Relaxed structures from a DFT study of these cases:
- a C dangling bond (backed by three Si) with added F near the interface of SiO2 on the polar faces of 4H-SiC (model 3)
- a C dangling bond (backed by three Si) near the interface of SiO2 on the polar faces of 4H-SiC (model 3)

They can include metastable forms and reference structures, such as a clean host or a free molecule. Learned potentials proposed many of the starting structures, and made any amorphous part.

A periodic cell (C91FH7O62Si119), relaxed in r2SCAN:
280
Lattice="11.0972 0 0 -0.4268 11.089 0 -0.2774 0.1456 26.3739" pbc="T T T"
C 4.114 4.504 0.618
C 3.287 7.486 0.581
C 0.046 0.055 0.741
C 8.039 0.808 0.659
C 5.029 1.533 0.702
C 10.139 3.014 0.727
C 7.126 3.77 0.674
C 6.317 6.715 0.735
C 5.511 9.663 0.664
C 1.964 2.189 0.756
C 1.169 5.228 0.768
C 9.359 5.936 0.821
C 0.343 8.166 0.797
C 8.523 8.992 0.771
C 2.421 10.414 0.837
Si 3.718 2.758 1.242
Si 9.781 1.266 1.267
Si 6.737 2.033 1.308
Si 0.733 3.504 1.338
Si 8.844 4.208 1.339
Si 5.848 4.991 1.3
Si 2.876 5.747 1.278
Si 8.038 7.215 1.286
Si 5.022 7.951 1.284
Si 7.184 10.195 1.341
Si 4.193 10.892 1.281
Si -0.054 6.463 1.432
Si 2.042 8.659 1.367
Si 10.238 9.446 1.39
Si 1.63 0.546 1.617
C 9.739 1.276 3.195
C 6.735 2.023 3.197
C 3.73 2.763 3.169
C 0.756 3.5 3.233
C 8.863 4.233 3.224
C 5.867 4.984 3.19
C 2.897 5.736 3.188
C 8.041 7.206 3.19
C 5.023 7.944 3.185
C 7.179 10.163 3.22
C 4.178 10.89 3.196
C -0.075 6.462 3.29
C 2.053 8.666 3.258
C 10.186 9.425 3.271
C 1.623 0.544 3.407
Si 6.312 0.296 3.84
Si 8.447 2.503 3.84
Si 5.445 3.258 3.818
Si 2.468 4.004 3.832
Si 7.585 5.475 3.829
Si 4.596 6.219 3.831
Si 6.74 8.43 3.825
Si 3.353 1.049 3.885
Si 0.321 1.793 3.906
Si 10.577 4.732 3.871
Si 1.633 6.949 3.889
Si 9.738 7.699 3.877
Si 3.756 9.171 3.856
Si 0.777 9.886 3.939
Si 8.89 10.652 3.864
C 6.313 0.292 5.736
C 8.447 2.509 5.737
C 5.453 3.256 5.719
C 2.472 4 5.736
C 7.589 5.477 5.727
C 4.599 6.217 5.728
C 6.736 8.424 5.726
C 3.339 1.044 5.771
C 0.33 1.786 5.786
C 10.582 4.737 5.761
C 1.626 6.952 5.775
C 9.728 7.695 5.767
C 3.752 9.172 5.753
C 0.771 9.899 5.814
C 8.88 10.646 5.758
Si 5.877 4.984 6.349
Si 1.621 0.551 6.406
Si 9.723 1.282 6.385
Si 6.733 2.02 6.35
Si 3.752 2.773 6.371
Si 0.768 3.512 6.39
Si 8.872 4.242 6.359
Si 2.901 5.72 6.381
Si -0.085 6.465 6.392
Si 8.018 7.199 6.367
Si 5.028 7.935 6.367
Si 2.053 8.671 6.414
Si 10.153 9.415 6.412
Si 7.168 10.146 6.365
Si 4.183 10.893 6.382
C 6.73 2.016 8.233
C 8.88 4.246 8.24
C 5.873 4.983 8.236
C 1.614 0.552 8.299
C 9.726 1.277 8.26
C 3.743 2.77 8.253
C 0.771 3.511 8.278
C 2.894 5.722 8.27
C -0.081 6.474 8.281
C 8.023 7.201 8.251
C 5.021 7.932 8.257
C 2.046 8.675 8.302
C 10.155 9.418 8.303
C 7.167 10.137 8.254
C 4.173 10.889 8.264
Si 7.165 3.75 8.839
Si 10.998 0.055 8.934
Si 8.017 0.779 8.864
Si 5.013 1.534 8.875
Si 2.05 2.28 8.923
Si 10.155 3.001 8.879
Si 4.163 4.486 8.892
Si 1.189 5.237 8.917
Si 9.308 5.977 8.885
Si 6.317 6.71 8.87
Si 3.317 7.437 8.924
Si 0.339 8.195 8.95
Si 8.453 8.913 8.922
Si 5.455 9.655 8.885
Si 2.467 10.401 8.921
C 8.009 0.767 10.737
C 7.168 3.751 10.703
C 6.324 6.712 10.749
C -0.108 0.063 10.846
C 5.001 1.532 10.759
C 2.051 2.287 10.832
C 10.154 2.99 10.759
C 4.153 4.487 10.785
C 1.181 5.24 10.816
C 9.324 5.981 10.77
C 3.305 7.432 10.834
C 8.462 8.903 10.836
C 5.449 9.648 10.77
C 2.46 10.405 10.815
C 0.342 8.208 10.871
Si 6.728 2.018 11.29
Si 8.886 4.244 11.318
Si 5.882 4.983 11.312
Si 1.612 0.558 11.447
Si 9.673 1.29 11.433
Si 0.745 3.515 11.419
Si 8.03 7.157 11.441
Si 5.03 7.918 11.394
Si 7.161 10.135 11.391
Si 4.176 10.888 11.395
Si 3.767 2.778 11.473
Si 2.877 5.701 11.478
Si -0.081 6.477 11.471
Si 2.056 8.696 11.498
Si 10.155 9.436 11.522
C 6.721 1.997 13.101
C 8.911 4.255 13.14
C 5.863 4.987 13.128
C 1.611 0.591 13.33
C 0.714 3.521 13.299
C 5.034 7.883 13.267
C 7.145 10.11 13.265
C 4.192 10.882 13.277
C 9.618 1.301 13.359
C 2.868 5.68 13.436
C -0.058 6.489 13.392
C 8.034 7.111 13.368
C 2.086 8.724 13.435
C 3.798 2.784 13.453
C 10.159 9.463 13.488
Si 6.324 0.33 13.772
Si 6.745 8.352 13.849
Si 3.367 1.026 13.923
Si 0.244 1.799 13.851
Si 8.289 2.655 13.868
Si 5.653 3.302 13.898
Si 10.518 4.762 13.898
Si 7.542 5.267 13.889
Si 4.635 6.141 13.86
Si 2.394 3.919 14.047
Si 1.655 6.999 14.043
Si 9.72 7.685 14.025
Si 3.859 9.16 13.972
Si 8.78 10.663 14.007
Si 0.812 9.996 14.077
C 7.169 3.73 15.116
O 6.425 0.534 15.389
O 3.431 0.849 15.546
O 0.094 1.877 15.464
O 10.216 4.829 15.53
O 4.841 5.94 15.47
H 9.704 7.651 15.508
O 6.709 8.246 15.474
O 4.227 9.129 15.607
O 8.449 10.683 15.641
O 2.057 3.645 15.682
O 1.778 7.201 15.68
O 1.021 10.248 15.724
H 7.173 3.722 16.201
Si 1.021 2.657 16.53
Si 5.552 8.726 16.503
Si 7.09 11.093 16.453
Si 2.407 0.175 16.602
Si 10.519 4.889 17.117
Si 4.704 6.024 17.067
Si 1.866 6.769 17.239
O 1.711 1.455 17.343
O 6.296 9.935 17.288
O 7.854 1.211 17.45
O 0.017 3.439 17.529
O 0.586 5.89 17.512
O 3.172 5.874 17.502
O 5.226 7.502 17.51
O 5.487 4.798 17.746
O 2.735 10.55 17.823
O 9.328 5.484 18.043
O 1.834 7.871 18.423
Si 7.563 1.643 18.956
O 7.019 3.163 19.038
Si 5.701 4.091 19.184
Si 9.604 6.314 19.44
O 10.501 7.683 19.4
Si 2.56 10.559 19.434
O 4.441 3.183 19.643
O 6.485 0.665 19.689
O 8.971 1.528 19.745
Si 0.901 8.247 19.71
O 1.127 9.861 19.815
O 8.137 6.751 19.928
O 3.792 9.636 19.947
O 3.043 0.959 20.082
O 5.942 5.266 20.256
O 10.37 5.277 20.431
O 5.851 7.918 20.451
Si 6.739 6.595 20.709
Si 3.829 2.196 20.785
Si 4.752 8.944 21.044
O 1.348 7.667 21.169
Si 6.259 0.597 21.308
Si 9.042 1.675 21.346
O 5.022 1.562 21.687
O 9.354 3.194 21.709
O 2.901 3.054 21.787
Si 10.287 4.493 21.841
O 5.545 10.164 21.779
O 10.169 0.734 22.002
O 7.609 1.201 21.971
O 3.819 8.097 22.046
O 2.729 5.694 22.081
O 7.065 6.393 22.272
Si 2.45 7.277 22.293
O 0.635 4.12 22.437
Si 2.233 4.255 22.634
O 9.527 5.418 22.896
O 8.699 9.761 23.212
Si 8.149 6.038 23.408
Si 9.521 11.132 23.437
O 2.027 7.594 23.863
O 8.639 7.395 24.082
O -0.108 11.043 24.106
O 2.619 4.224 24.226
Si 8.045 8.822 24.354
O 9.069 0.892 24.487
O 7.437 5.122 24.501
O 6.445 8.689 24.504
O 7.243 2.517 24.642
O 5.156 3.955 24.66
O 3.965 9.117 24.684
O 5.956 11.175 24.672
O 4.091 6.376 24.753
Si 3.191 7.721 25.04
Si 3.865 4.797 25.117
Si 7.614 1.052 25.178
Si 6.683 3.901 25.194
Si 5.378 9.728 25.18
Si 0.836 0.4 25.56
O 1.377 1.972 25.708
F 9.473 5.939 25.812
O 8.571 9.443 25.751
O 1.756 10.552 25.785
H 4.753 1.666 25.977
H 9.888 3.194 26.004
H 0.816 5.398 26.046
H 6.04 6.849 26.013
H 0.059 8.281 26.074

A periodic cell (C91FH7O62Si119), relaxed in HSE06:
280
Lattice="11.0972 0 0 -0.4268 11.089 0 -0.2774 0.1456 26.3739" pbc="T T T"
C 4.109 4.502 0.632
C 3.286 7.486 0.594
C 8.038 0.808 0.677
C 5.028 1.533 0.722
C 10.137 3.015 0.747
C 7.125 3.772 0.692
C 5.51 9.663 0.685
C 0.045 0.057 0.759
C 1.96 2.187 0.769
C 1.165 5.228 0.786
C 9.354 5.943 0.835
C 6.316 6.716 0.757
C 0.343 8.166 0.818
C 8.525 8.982 0.781
C 2.416 10.416 0.844
Si 9.78 1.267 1.286
Si 6.736 2.033 1.325
Si 3.714 2.757 1.262
Si 5.843 4.991 1.316
Si 2.874 5.749 1.292
Si 8.036 7.215 1.319
Si 5.02 7.951 1.301
Si 4.189 10.893 1.298
Si 0.732 3.504 1.36
Si 8.843 4.212 1.355
Si 2.042 8.661 1.382
Si 10.236 9.446 1.408
Si 7.187 10.191 1.352
Si -0.057 6.464 1.453
Si 1.629 0.546 1.636
C 9.738 1.277 3.209
C 6.735 2.023 3.211
C 3.728 2.764 3.183
C 0.755 3.5 3.249
C 8.861 4.236 3.237
C 5.865 4.984 3.204
C 2.895 5.736 3.2
C 8.038 7.207 3.213
C 5.021 7.944 3.2
C 7.181 10.162 3.23
C 4.176 10.89 3.209
C -0.077 6.463 3.307
C 2.053 8.667 3.271
C 10.185 9.426 3.287
C 1.622 0.544 3.424
Si 6.312 0.295 3.848
Si 5.443 3.257 3.829
Si 2.467 4.005 3.844
Si 7.582 5.475 3.842
Si 4.594 6.22 3.842
Si 6.738 8.43 3.838
Si 3.352 1.049 3.897
Si 0.319 1.793 3.918
Si 8.446 2.504 3.85
Si 10.576 4.733 3.884
Si 1.632 6.95 3.9
Si 9.736 7.701 3.891
Si 3.755 9.171 3.868
Si 8.889 10.652 3.875
Si 0.777 9.886 3.951
C 6.312 0.291 5.741
C 8.446 2.51 5.744
C 5.452 3.256 5.726
C 2.471 4.002 5.744
C 7.588 5.477 5.736
C 4.598 6.218 5.735
C 6.734 8.425 5.734
C 3.339 1.045 5.78
C 0.33 1.787 5.795
C 10.581 4.738 5.769
C 1.626 6.954 5.783
C 9.727 7.697 5.777
C 3.751 9.173 5.761
C 0.771 9.899 5.823
C 8.879 10.647 5.766
Si 1.62 0.552 6.41
Si 9.723 1.283 6.389
Si 6.732 2.02 6.353
Si 3.751 2.774 6.375
Si 0.768 3.513 6.395
Si 8.872 4.242 6.363
Si 5.876 4.984 6.353
Si 2.9 5.721 6.386
Si -0.085 6.466 6.396
Si 8.017 7.2 6.371
Si 5.026 7.936 6.372
Si 2.053 8.672 6.419
Si 10.153 9.416 6.417
Si 7.168 10.146 6.369
Si 4.183 10.893 6.386
C 6.729 2.016 8.233
C 8.88 4.246 8.241
C 5.872 4.983 8.237
C 1.614 0.553 8.302
C 9.726 1.278 8.261
C 3.743 2.771 8.254
C 0.771 3.512 8.28
C 2.893 5.723 8.271
C -0.081 6.475 8.283
C 8.023 7.201 8.251
C 5.02 7.932 8.258
C 2.046 8.675 8.304
C 10.155 9.419 8.305
C 7.167 10.137 8.255
C 4.172 10.89 8.266
Si 7.165 3.75 8.835
Si 10.998 0.056 8.934
Si 8.017 0.779 8.861
Si 5.012 1.534 8.873
Si 2.05 2.282 8.923
Si 10.155 3.001 8.877
Si 4.162 4.487 8.89
Si 1.189 5.239 8.916
Si 9.308 5.978 8.882
Si 6.317 6.711 8.867
Si 3.316 7.438 8.924
Si 0.339 8.196 8.95
Si 8.453 8.913 8.921
Si 5.455 9.656 8.883
Si 2.467 10.402 8.92
C 8.01 0.766 10.73
C 7.169 3.752 10.695
C 6.325 6.714 10.74
C -0.108 0.065 10.841
C 5 1.533 10.754
C 2.052 2.289 10.828
C 10.155 2.99 10.752
C 4.151 4.488 10.779
C 1.182 5.242 10.811
C 9.326 5.982 10.763
C 3.305 7.433 10.83
C 8.463 8.902 10.83
C 5.45 9.649 10.764
C 2.461 10.406 10.811
C 0.344 8.21 10.867
Si 6.729 2.018 11.277
Si 8.888 4.245 11.306
Si 5.881 4.984 11.297
Si 1.613 0.56 11.439
Si 9.672 1.292 11.426
Si 0.745 3.517 11.41
Si 8.031 7.156 11.431
Si 5.031 7.918 11.383
Si 7.162 10.135 11.38
Si 4.177 10.889 11.388
Si 3.768 2.778 11.468
Si 2.877 5.702 11.471
Si -0.08 6.478 11.463
Si 2.057 8.697 11.493
Si 10.156 9.438 11.515
C 6.722 1.996 13.084
C 8.915 4.257 13.126
C 5.863 4.989 13.109
C 1.611 0.595 13.32
C 9.615 1.304 13.349
C 0.714 3.525 13.288
C 5.035 7.882 13.252
C 7.147 10.108 13.251
C 4.194 10.882 13.268
C 3.803 2.785 13.444
C 2.867 5.681 13.424
C -0.056 6.492 13.381
C 8.035 7.106 13.352
C 2.088 8.727 13.426
C 10.161 9.465 13.473
Si 6.328 0.33 13.758
Si 0.243 1.803 13.837
Si 8.287 2.658 13.848
Si 4.635 6.14 13.843
Si 6.748 8.349 13.828
Si 3.368 1.027 13.912
Si 5.656 3.303 13.876
Si 10.519 4.766 13.889
Si 7.542 5.265 13.867
Si 2.395 3.919 14.031
Si 1.656 7.002 14.034
Si 9.719 7.687 14.007
Si 3.865 9.159 13.959
Si 8.781 10.664 13.991
Si 0.814 10 14.065
C 7.168 3.732 15.088
O 6.438 0.534 15.372
O 0.092 1.885 15.447
O 4.84 5.934 15.449
O 3.429 0.845 15.534
O 10.214 4.841 15.52
H 9.697 7.658 15.489
O 6.721 8.238 15.45
O 4.242 9.12 15.589
O 8.455 10.677 15.622
O 2.057 3.646 15.662
O 1.775 7.208 15.669
O 1.018 10.257 15.708
H 7.169 3.724 16.172
Si 7.099 11.083 16.434
Si 1.019 2.664 16.508
Si 5.566 8.712 16.478
Si 2.399 0.182 16.588
Si 4.706 6.018 17.043
Si 10.523 4.898 17.106
Si 1.866 6.78 17.229
O 1.707 1.464 17.321
O 6.307 9.922 17.261
O 7.863 1.193 17.437
O 0.021 3.448 17.508
O 0.592 5.896 17.497
O 3.176 5.894 17.485
O 5.248 7.488 17.483
O 5.47 4.776 17.712
O 2.716 10.559 17.816
O 9.343 5.49 18.045
O 1.828 7.87 18.421
Si 7.566 1.632 18.938
O 7.016 3.149 19.005
Si 5.701 4.079 19.15
Si 9.603 6.328 19.439
O 10.504 7.69 19.402
Si 2.557 10.563 19.428
O 4.445 3.179 19.629
O 6.486 0.665 19.674
O 8.971 1.507 19.73
Si 0.904 8.248 19.712
O 1.132 9.86 19.818
O 8.133 6.774 19.906
O 3.794 9.643 19.934
O 3.04 0.963 20.077
O 5.949 5.267 20.201
O 10.349 5.303 20.452
O 5.842 7.907 20.462
Si 6.738 6.585 20.684
Si 3.83 2.199 20.773
Si 4.749 8.95 21.033
O 1.351 7.67 21.171
Si 6.26 0.602 21.289
Si 9.048 1.658 21.329
O 5.022 1.562 21.668
O 9.395 3.171 21.669
O 2.911 3.069 21.774
Si 10.291 4.485 21.841
O 5.551 10.169 21.756
O 7.607 1.212 21.95
O 10.156 0.713 22.008
O 3.81 8.122 22.042
O 2.739 5.708 22.087
O 7.067 6.324 22.236
Si 2.454 7.289 22.296
O 0.649 4.135 22.423
Si 2.245 4.266 22.627
O 9.509 5.352 22.926
O 8.724 9.751 23.242
Si 8.133 6.005 23.394
Si 9.52 11.133 23.454
O 2.041 7.6 23.869
O 8.62 7.38 24.024
O -0.109 11.076 24.124
O 2.627 4.224 24.218
Si 8.059 8.804 24.365
O 9.054 0.878 24.5
O 7.413 5.126 24.512
O 6.46 8.7 24.532
O 7.243 2.519 24.663
O 5.149 3.943 24.685
O 3.978 9.108 24.703
O 5.949 11.177 24.7
O 4.088 6.369 24.773
Si 3.86 4.791 25.129
Si 3.197 7.717 25.052
Si 7.607 1.054 25.197
Si 6.676 3.9 25.212
Si 5.383 9.727 25.203
Si 0.834 0.41 25.581
O 1.376 1.978 25.743
F 9.436 5.988 25.837
O 8.598 9.378 25.774
O 1.751 10.564 25.811
H 4.752 1.667 25.998
H 9.89 3.193 26.025
H 6.045 6.852 26.037
H 0.807 5.396 26.066
H 0.057 8.281 26.097
